Calculated properties

a-SiO2 slab with 4.1 surface OH per nm², reaction O-H* + MoO2Cl2 → O-MoO2Cl* + HCl at a full inhibitor layer of pivalic acid (bound by tBuCOOH + OH* → C5H9O2* + H2O; 2.8 per nm²), at a gas pressure of 10 Pa, in a 1.45 nm² simulation cell | transition-state theory on r2SCAN+rVV10 (remark: not checked against measurements; one patch of a glass that a learned potential made; the slab has a lower form; with estimated vibrations) | log10 of the net rate per site in s⁻¹, ignoring competing reactions (250 °C): -0.8 | log10 of the net rate per site in s⁻¹, ignoring competing reactions (400 °C): -0.8 | log10 of the net rate per site in s⁻¹, ignoring competing reactions (550 °C): -0.7
NH2/NH-terminated amorphous Si3N4 (4.3 NH2/nm², 4.3 NH/nm²), reaction [C6H4N3]* + HfCp(NMe2)3 → NMe2* + [C6H4N3]Hf(C5H5)(NMe2)2 (HfCp(NMe2)3 = (cyclopentadienyl)tris(dimethylamido)hafnium) at a full inhibitor layer of benzotriazole (bound by benzotriazole + NH2* → C6H4N3* + NH3; 3.4 per nm²), less one molecule per cell,, at a gas pressure of 10 Pa, in a 1.16 nm² simulation cell | transition-state theory on ωB97M-V//r2SCAN+rVV10 (remark: not checked against measurements; its edge-sharing tetrahedra may be unusually reactive; one patch of a glass that a learned potential made; the slab has a lower form; with estimated vibrations) | log10 of the net rate per site in s⁻¹, ignoring competing reactions (150 °C): -20.8 | log10 of the net rate per site in s⁻¹, ignoring competing reactions (250 °C): -18.1 | log10 of the net rate per site in s⁻¹, ignoring competing reactions (350 °C): -16.2